Computed values

| Crystal | System | Functional | Remark | Result |
|---|---|---|---|---|
| θ-phase TaN(0001) with one monolayer of NH occupying the lattice sites of the next N layer | reaction N-H* + InMe3 → N-InMe2* + CH4 (first ligand exchange), cell cross-section 0.89 nm² parallel to the surface | r2SCAN+rVV10 | a structure isn't fully relaxed; its electronic state is in doubt | TS distance between the H and C atoms that become bonded 1.50 Å; TS distance between the In and N atoms that become bonded 2.37 Å; d(N–H) at the TS (bond cleaved) 1.26 Å; d(In–C) at the TS (bond cleaved) 2.49 Å; ν_i(TS), lower bound 1310 cm⁻¹ |
| α-cristobalite SiO2(101) with a single-silanol surface concentration of 4.9 × 10¹⁴ cm⁻² | reaction Sn-O-H* + LaCp3 → Sn-O-La(C5H5)2* + CpH (next cycle's ligand exchange; following O-H* + SnCl4 → O-SnCl3* + HCl and then O-SnCl3* + H2O → O-SnCl2(OH)* + HCl and then O-SnCl2(OH)* + H2O → O-SnCl(OH)2* + HCl and then O-SnCl(OH)2* + H2O → O-Sn(OH)3* + HCl; the grafted Sn is bonded to one O and one OH of the surface), calculated in a cell of 1.63 square nanometers | r2SCAN+rVV10 | the starting surface has a lower form | saddle-point distance R(H···C) of the bond formed in the reaction 1.32 Å; saddle-point distance R(La···O) of the bond formed in the reaction 2.38 Å; TS bond length of the scissile O-H bond 1.36 Å; La-C distance at the transition state (a bond that the reaction breaks, shortest of 5) 2.94 Å; La-C distance at the transition state (a bond that the reaction breaks, longest of 5) 3.05 Å; lower bound on the magnitude of the unstable-mode frequency at the transition state 1015 cm⁻¹ |